DFT results

[r²SCAN] C40 NbSi2(0001) / 7 atomic planes of N-terminated rock-salt TiN(111) / C40 NbSi2(0001) junction, stacking sequence from the bottom, 3:7:3 surface-cell match, coherency strain at most 3.3%, relative azimuthal rotation of close-packed rows between neighbours 17° then 17° (remark: an idealized interface): d_interlayer (bottom NbSi₂/TiN) = 1.67 Å, min. Si-N interatomic distance, NbSi₂/TiN (bottom interface) = 1.84 Å, min. Si-Ti interatomic distance, NbSi₂/TiN (bottom interface) = 2.92 Å, min. Nb-N interatomic distance, NbSi₂/TiN (bottom interface) = 2.08 Å, min. Nb-Ti interatomic distance, NbSi₂/TiN (bottom interface) = 2.80 Å
[r²SCAN] dangling bond on an O atom bonded to one Si, near the interface between SiO₂ and Si(001), model 2, 3.4 Å into the amorphous SiO2 from interface 2, total charge 0, reaction: O-H + H′2 → O-H′ + HH′ (remark: one path at one site in one model; only H's modes are counted; the same calculation in HSE06 missed its lab check): ΔE_ZPE‡ (forward, H) = -0.086 eV, zero-point vibrational energy (ZPVE) correction to the forward barrier height, deuterium case = -0.061 eV, zero-point energy correction to the reverse barrier for hydrogen = -0.088 eV, ΔZPE of the reverse barrier with deuterium = -0.062 eV, ZPE(final state) − ZPE(initial state), H isotope = 0.002 eV, difference in zero-point energy between products and reactants, with deuterium = 0.001 eV
[PBEsol with a finer k-mesh on r²SCAN+rVV10 geometries] a shorted capacitor of wurtzite AlN (0001) between WSi2(110) electrodes, 8 cation planes thick, tetragonal WSi2 strained to fit the film, abrupt single-domain model (remark: the same calculation in r2SCAN+rVV10 missed its lab check; an electrode reconstructed; includes any change in the interface's bonding): ΔΦ_B for electrons (P away from electrode − P toward electrode) = -0.32 eV
[LAK on r²SCAN geometries] amorphous In-Ga-O with In:Ga = 1:2, In atom (neighbours O at 2.10, 2.16, 2.18, 2.21, 2.23 and 2.45 Å; nearest metal Ga at 3.18 Å; 4.3 Å from the defect) at an O vacancy (charge +1; the missing O was bonded to 1 In and 2 Ga; nearest metals Ga at 1.8 Å, Ga at 2.0 Å, In at 2.3 Å, In at 3.3 Å and Ga at 3.5 Å) (remark: not checked against measurements; a learned potential made the glass; it may ionize in a larger cell; the isotropic part lacks core polarization; this form is never the stable one in HSE06): ¹¹⁵In isotropic hyperfine coupling constant = 113 MHz, principal ¹¹⁵In hyperfine coupling constant of least magnitude = 111 MHz, ¹¹⁵In HFCC (intermediate-magnitude principal component) = 111 MHz, largest-magnitude eigenvalue of the In-115 hyperfine matrix = 118 MHz
[scalar-relativistic Hartree-Fock] isolated neutral Cl–Tl atom pair, lowest-energy state found, zero impact parameter, as a function of c.m. collision energy (remark: not checked against measurements; lacks spin-orbit coupling, which matters here): distance of closest approach at 1 eV = 1.899 Å, distance of closest approach at 3 eV = 1.817 Å, distance of closest approach at 10 eV = 1.642 Å, distance of closest approach at 30 eV = 1.410 Å, distance of closest approach at 100 eV = 1.113 Å
[r²SCAN] bixbyite In₂O₃ (Ia-3), Zn–H defect pair (Zn_In–Hᵢ), charge 0, on the In site with 6 O at 2.13 to 2.23 Å, atom: Zn with 6 O at 2.06 to 2.38 Å, part of the defect: QTAIM atomic charge of Zn in the ground state = 1.35 e
[r²SCAN+rVV10] wz-CoO(0001) with 5.7 bridging OH nm⁻², as a model of the native oxide on cobalt, inhibitor layer of acetic acid (bound by AcOH + OH* → C2H3O2* + H2O), slab cell with a surface area of 1.40 nm² (remark: this method missed its lab check on layers' densities and losses): mean reaction energy of the molecules added between 4.3 and 5 per nm² = -1.04 eV, mean reaction energy of the molecules added between 5 and 5.7 per nm² = -0.92 eV
[r²SCAN with HSE06 band edges + a polaron self-interaction correction] wurtzite InN (P63mc), interstitial Mo (remark: an unsure finite-size correction; a lower state may be missing; the guest may have taken a host atom's site; less sure for a partly filled d or f shell; this method missed its lab check): E(6+/5+) - E_VBM = 0.25 eV, E_CBM - E(6+/5+) = 0.43 eV
[r²SCAN-D4//ωB97X-D3(BJ)] the gas-phase ion-pair formation e⁻ + NiPr → CH3CHN⁺ (rearranged) + CH3⁻ + e⁻, parent molecule: isopropylnitrene (remark: not checked against measurements): E_th (thermochemical, 0 K) = 7.48 eV
[r²SCAN] InGaZnO₄ (amorphous), O atom (bonded to 1 In, 1 Ga and 2 Zn; 2.75 Å from the defect) at interstitial H (charge +1; as a hydroxyl; nearest metals Ga at 2.4 Å, Zn at 2.4 Å, Zn at 2.5 Å, Zn at 2.8 Å and Ga at 2.9 Å) (remark: not checked against measurements; a learned potential made the glass; without the cell's charged background, about 0.2 eV higher per unit of positive charge; with the core hole its sign may differ): initial-state O 1s core-level shift (CLS) from the mean O binding energy in the defect-free film = -0.11 eV, O 1s BE shift (initial state only, same atom, defective minus pristine) = -0.12 eV
[optB88-vdW//rev-vdW-DF2] BH₂OC(CF₃)(CHC(CF₃)(O))* → hfac* + BH₂* on Rh(111), hfac: hexafluoroacetylacetonate (remark: the same calculation in rev-vdW-DF2 missed its lab check; the barrier may be far too high, as the path may not begin at the reactant's lowest pose): saddle-point energy with respect to the gaseous reactant = -1.59 eV
[rev-vdW-DF2] CO on an initially clean (100) surface of TiN, 0.86 intact molecules per nm² (remark: the program warned about an electronic state): min. d(C–Ti), adsorbate C to surface Ti = 2.14 Å
[r²SCAN ΔSCF on r²SCAN+rVV10 geometries] clean β-Si₃N₄(0001) surface, surface Si atom (bonded to 3 N, and to Cl of the adsorbate; 0.3 Å below the adsorbate-free surface's top heavy atom; one of 3 alike) beside the adsorbed product of the step HfCl4 → HfCl3* + Cl*, surface concentration Γ = 0.67 nm⁻² (remark: its lab check passed, but had no case like this; the surface is metastable, as it has a lower form; the product may have lower forms): E_B(Si 2p3/2) (adsorbate-free surface E_vac = 0, calibrated to one experimental line) = 108.08 eV, XPS chemical shift of Si 2p3/2 from the substrate component = 1.27 eV, initial-state term of ΔE_B(Si 2p3/2) relative to the substrate line = 1.35 eV, final-state relaxation term in BE(Si 2p3/2) − BE(substrate Si 2p3/2) = -0.08 eV
[LAK on r²SCAN geometries] amorphous Ga2O3, Ga atom (neighbours O at 1.94, 1.96, 1.97, 2.02 and 2.24 Å; H at 1.65 Å; nearest metal Ga at 2.94 Å; 1.65 Å from the defect) at an O vacancy holding one H (charge 0; as H on metal; the missing O was bonded to 3 Ga; nearest metals Ga at 1.7 Å, Ga at 1.8 Å, Ga at 1.9 Å, Ga at 3.3 Å and Ga at 3.3 Å) (remark: not checked against measurements; a learned potential made the glass; the isotropic part lacks core polarization; this form is never the stable one in HSE06): ⁶⁹Ga isotropic hyperfine coupling constant = 530 MHz, gallium-69 principal hyperfine value of least magnitude = 511 MHz, ⁶⁹Ga hyperfine tensor eigenvalue of second-largest magnitude = 512 MHz, ⁶⁹Ga hyperfine principal value (largest in magnitude) = 567 MHz
[PBE0-D3(BJ)//ωB97X-D3(BJ)] gaseous (CH2SiH2)3, name: 1,3,5-trisilacyclohexane: ionization energy without geometry relaxation = 9.87 eV, ionization energy (adiabatic) = 9.18 eV
[r²SCAN+rVV10] W4 cluster adsorbed on clean GaN(10-10), most stable configuration found, no reaction with the surface (remark: this method missed its lab check; rests on an intact structure that is metastable against reacting with the surface; the flat form isn't level): binding energy per atom relative to isolated adatoms (positive = bound) = 1.30 eV, E_detach (one atom to an isolated adatom) = 2.18 eV, energy per metal atom referenced to the bulk phase of the metal = 2.86 eV, average binding energy per atom of the supported cluster, free-atom reference (positive = bound) = 5.50 eV, binding energy relative to separate adsorbed clusters of 2 and 2 atoms (positive if bound) = 2.16 eV